Computed values

Crystal & Symmetry & Method & ΔE$_{f}$ [eV per atom] \\
\hline
Fe$_{2}$VS$_{4}$ & Cm & r²SCAN & -0.76 \\
RhIrZnGe & F-43m & r²SCAN & -0.36 \\
Cs$_{2}$RbIn$_{9}$ & I-4m2 & r²SCAN & -0.27 \\
BaPd$_{2}$Ga$_{2}$ & I4/mmm & r²SCAN & -0.64 \\
BaCaV$_{2}$O$_{7}$ & Pnma & r²SCAN & -3.03 \\
La$_{2}$Pt$_{3}$GeSi$_{4}$ & P-4m2 & r²SCAN & -1.03 \\
Ta$_{2}$GeC & R3m & r²SCAN & -0.50 \\
Mn$_{5}$Fe$_{4}$O$_{12}$ & P-1 & r2SCAN+U & -1.90 \\
Ni$_{3}$Pt & P4/mmm & r²SCAN & -0.02 \\
Ba$_{4}$MgAg & P4/mmm & r²SCAN & -0.10 \\
LuPu$_{2}$O$_{6}$ & Immm & r2SCAN+U & -3.51 \\
V$_{12}$Pt$_{3}$As & Pmmm & r²SCAN & -0.48 \\
BaSr$_{2}$In$_{2}$O$_{6}$ & I4/mmm & r²SCAN & -2.39 \\
GaNpSn$_{2}$Br$_{8}$ & P2/m & r2SCAN+U & -1.12 \\
La2NiSn2 & C2/m & r²SCAN & -0.73 \\
Fe$_{2}$Cu$_{2}$Al$_{3}$ & Cmmm & r²SCAN & -0.20 \\
LiSrCoF$_{6}$ & P2$_{1}$/c & r2SCAN+U & -3.10 \\
Ba$_{2}$Pt$_{3}$Sn$_{4}$Ge & P-4m2 & r²SCAN & -0.76 \\
RbCe$_{2}$CuS$_{4}$ & Cmcm & r2SCAN+rVV10 & -1.90 \\
Ba$_{2}$Sr$_{4}$Ca$_{3}$ & Fmmm & r²SCAN & 0.02 \\
La2CoB10 & Pbam & r²SCAN & -0.62 \\
UCoSbH$_{2}$ & P6$_{3}$/mmc & r²SCAN & -0.40 \\
Sc$_{4}$MgC$_{2}$Te & P-6m2 & r²SCAN & -0.70 \\
Mg$_{8}$GaAl$_{2}$ & Immm & r²SCAN & -0.01 \\